We ran BLYP on HfTiCN (110) (P4/mmm, #123) (6.6 Å thick layer) and found that its work function Φ is 2.62 eV.
We ran r2SCAN+rVV10 on NiYSiN (100) (P4/nmm, #129) (3.6 Å thick layer) and found that its work function Φ is 3.57 eV.
When Ni5Si2 (010) (Cccm, #66) (11.0 Å thick layer) is calculated with DFT-HSE06, the work function Φ is 4.24 eV.
We ran HSE12s on Ni3PtSc4 (11-20) (R-3m, #166) (8.9 Å thick layer) and found that its work function Φ is 3.51 eV.
When MoGe2 (0001) (P6222, #180) (9.0 Å thick layer) is calculated with TM, the work function Φ is 4.31 eV.
When a (010)-oriented film of GdSi (~8 Å thick, outermost Gd replaced by La) is calculated with DFT-HSE06, the work function Φ is 2.50 eV.
We ran MS0 on the (010) surface of Zr4Ta2C5 (C2/m) (9.7 Å film) and found that its work function Φ is 3.06 eV.
When Sn7In2 (10-11) (P-31m, #162) (8.5 Å thick layer) is calculated with DFT-HSE06, the work function Φ is 3.95 eV.
We ran DFT-HSE06 on a (110)-oriented film of ordered W0.5Mo0.5Ge2 (ca. 9 Å thick) and found that its work function Φ is 4.32 eV.
We ran DFT-PBEsol on Ga2Cu3Mg (10-10) (P63/mmc, #194) (3.6 Å thick layer) and found that its work function Φ is 4.37 eV.
When the (11-20) surface of Ba2AgAuAs2 (P-6m2) (6.8 Å film) is calculated with DFT-PBEsol, the work function Φ is 3.62 eV.
When PtY2Te (11-20) (R3m, #160) (12.4 Å thick layer) is calculated with DFT-PBEsol, the work function Φ is 3.43 eV.